Simulation summary

compound & symmetry & case & functional & remark & result \\
\hline
Zr2NiAl8 & P4/mmm, tetragonal & point defect Co_{Ni}, site fraction 1/4 & DFT-r2SCAN & - & substitution energy 0.08 eV \\
AcOH(110) slab & F-43m, cubic & thickness t = 10.3 Å & DFT-HSE06 & - & calculated smallest direct gap 4.119 eV \\
FeGa5 & I4/mcm & Co substituting for Fe, 1 in 8 & PET-OMat-S (machine-learned potential) & - & substitution energy -0.45 eV \\
NdRh2Ge2(100) slab & I4/mmm, tetragonal & thickness t = 4.1 Å & DFT-PBEsol & doubtful & surface energy 1.61 J/m2 \\
Ag7Sn3 & C2/m, monoclinic & - & DFT-PBEsol & - & energy of formation -0.01 eV/atom \\
Au3CuIn & Pmmn & - & DFT-PBEsol & - & energy of formation -0.06 eV/atom \\
Ta2RuN3 & P-62m & (10-10) surface, 4.4 Å film & HSE12 & - & calculated band gap 0.00 eV \\
TaNiCu(11-20) slab & P-6m2, hexagonal & thickness t = 8.3 Å & rMS-RPBEl & - & work function 4.59 eV \\
CsHS2O7(010) slab & P-1, triclinic & thickness t = 7.6 Å & SevenNet-0+D3(BJ) (machine-learned potential) & - & surface energy 0.19 J/m2 \\
IrSnSe4 & C2/m & sheet, 4 layers & r2SCAN+D3(BJ) & - & density of states within about 0.2 eV of the Fermi level 0.574 states/eV per atom \\
BaZnTiSe4 & P4/nbm, tetragonal & - & DFT-PBEsol & - & elastic Debye temperature 202.7 K \\
MgMnCu2S4 & I-42m & (100) surface, 13.3 Å film & DFT-HSE06 & - & work function 5.67 eV \\
Ga7PAs2Sb4 & Imm2 & neutral P-on-As antisite (site 1 of 2), 28-atom cell, from the pure elements & DFT-r2SCAN & - & defect formation energy 0.04 eV \\
LiSrP & P-6m2 & (11-20) surface, 10.6 Å film & HISS & - & electron affinity 2.32 eV \\
NaBGeO4(100) slab & I-4, tetragonal & thickness t = 4.8 Å & DFT-PBEsol & - & ionization energy 5.76 eV \\
LuO2 & C2/m & (010) surface, 7.1 Å film & DFT-PBEsol & - & calculated smallest direct gap 2.597 eV \\
Sc4PtIn3 & P4/mmm, tetragonal & neutral point defect In_{Pt}, 32-atom simulation cell & HSEsol & - & density of states within about 0.4 eV of the Fermi level 0.586 states/eV per atom \\
LiCaAs & P4/nmm, tetragonal & neutral point defect Li_{Ca}, 24-atom supercell, referenced to the pure elements & DFT-HSE06 & doubtful: it includes the strain energy of another functional's geometry & defect formation energy 1.98 eV \\
Hf4ZrRh & P4/mmm, tetragonal & point defect Y_{Hf} (12-fold site), doped with 6.25% yttrium & DFT-PBEsol & - & density of states within about 0.4 eV of the Fermi level 1.069 states/eV per atom \\
Ca2ZnGa6 & C2/m, monoclinic & neutral point defect Ga_{Zn}, 36-atom supercell, referenced to the pure elements & DFT-HSE06 & doubtful: it includes the strain energy of another functional's geometry & defect formation energy 0.01 eV \\
AuHf & P4/nmm & - & DFT (LDA) & - & density of states within about 0.2 eV of the Fermi level 0.504 states/eV per atom; mean Fermi velocity 5.041 10⁵ m/s \\
BaPdCuSb2(100) slab & P4/nmm, tetragonal & thickness t = 9.3 Å & r2SCAN+SOC & - & work function 3.79 eV \\
Pt2In3 & - & (0001)-oriented film, roughly 11 Å in thickness, outermost In sites occupied by Zn & DFT-HSE06 & - & density of states within about 0.2 eV of the Fermi level 0.305 states/eV per atom \\
ScIn2S4 & Imma, orthorhombic & neutral point defect Cu_{i}, 28-atom supercell, referenced to the pure elements & optB88-vdW & doubtful: it includes the strain energy of another functional's geometry & defect formation energy 0.12 eV \\
Nb5Ga3(101) slab & I4/mcm, tetragonal & thickness t = 9.0 Å & DFT-r2SCAN & - & mean distance to the nearest neighbour 2.658 Å; distance between the film's outermost nuclei 7.524 Å; shortest distance between two atoms 2.547 Å \\
YScO3 & Imma & Ba substituting for Y, 25% Ba & r2SCAN+SOC & - & net spin moment of the cell 0.991 μB; largest spin moment on one atom 0.550 μB; largest orbital moment on one atom, in size 0.001 μB \\
Fr2GeAs2 & Ibam, orthorhombic & - & DFT-PBEsol & - & transverse speed of sound in a polycrystal 1.070 km/s; elastic Debye temperature 106.8 K \\
Ga2SeS & Pm & sheet, 1 layer & rVV10 & - & cleavage energy 0.31 J/m2 \\
Sr2Pd6BSi & C2/m, monoclinic & neutral point defect V_{Sr}, 30-atom supercell, referenced to the pure elements & DFT-r2SCAN & - & defect formation energy 3.50 eV \\
A15 Nb3Ge & - & point defect Rh_{Ge}, doped with 25% rhodium & DFT-r2SCAN & - & density of states within about 0.4 eV of the Fermi level 0.918 states/eV per atom \\
ScAu4Zn3 & P4/mmm, tetragonal & neutral point defect V_{Sc}, 32-atom simulation cell & HISS & - & density of states within about 0.4 eV of the Fermi level 0.285 states/eV per atom \\
Sc4N2Se3 & C2/m & neutral Sc vacancy (11-fold site), 27-atom cell & DFT-r2SCAN & - & mean outward shift of the defect site's first shell of neighbours 0.224 Å; largest shift of a host atom 0.325 Å \\